compound	space group	functional	result
Y$_{12}$Ni$_{6}$Cd	Im-3	r²SCAN	K$_{0}$ 57 GPa
ordered Mg$_{0.25}$Hg$_{0.75}$Se	P-43m	HSE06	calculated E$_{g}$^dir 0.72 eV; calculated energy gap including spin-orbit interaction 0.60 eV; density 6.83 g/cc; decomposition energy ΔE$_{d}$ (compound minus competing phases) 10 meV/atom